First-principles data

beta-bismuth monoiodide, sulfur dopant on an iodine site (S_I) (site 2 of 2), 1/12 substitution by r2SCAN+D3(BJ)-ATM (remark: doubtful) => net spin moment of the cell 0.000 μB, largest spin moment on one atom 0.000 μB
Al5InGa2P6As2 [P1], neutral Cu interstitial, 32-atom cell, from the pure elements by r2SCAN meta-GGA => defect formation energy 2.07 eV
(100) TaRuN surface [P4/nmm, tetragonal], slab thickness = 6.0 Å by GGA-PBE => calculated band gap 0.00 eV
magnesium orthogermanate [P-3m1, trigonal] by PBE0 => calculated widest gap near the Fermi level 5.896 eV, calculated gap between filled and empty levels 5.896 eV; vs expt.: Mg2GeO4 (spinel, Fd-3m): optical gap 5.1 eV (film, spectroscopic ellipsometry)
CoNiSi4 [R-3m, rhombohedral] by GGA-PBEsol => density of states within about 0.4 eV of the Fermi level 0.200 states/eV per atom
Al3V3N8 [Pm, monoclinic], neutral nitrogen-site vacancy (v_N) (site 8 of 8), 28-atom supercell by LDA+U => net spin moment of the cell 1.001 μB, largest spin moment on one atom 0.581 μB
BiSb3Te6 [Pm] by PBE+D3(BJ) => energy of formation -0.15 eV/atom
(010) disilicon dinitride oxide surface [Cmc21, orthorhombic], slab thickness = 5.5 Å by GGA-PBEsol => ionization energy 6.13 eV
CrSiTe3, neutral Cr-on-Si antisite in a sheet, 30-atom cell by r2SCAN meta-GGA => height between the outermost atoms 3.485 Å, mean outward shift of the defect site's first shell of neighbours -0.036 Å, largest shift of a host atom 0.445 Å
Ga5N2As3 [Cm, monoclinic], neutral gallium-site vacancy (V_Ga) (next to 4 As), 30-atom supercell by PBEsol+D3(BJ) (remark: doubtful) => net spin moment of the cell 0.441 μB, largest spin moment on one atom 0.043 μB
MoReSe4 [Cm] by PBE+D3(BJ) => mean spacing of the layers 6.393 Å
ordered Hf0.5Zr0.5O2 [P-4m2, tetragonal] by GGA-PBEsol => calculated widest gap near the Fermi level 4.132 eV, calculated gap between filled and empty levels 4.132 eV